First-principles data

With r2SCAN+rVV10, we obtain for K2CaY2Te5 in R3m a formation energy from the elements of -1.7 eV atom⁻¹.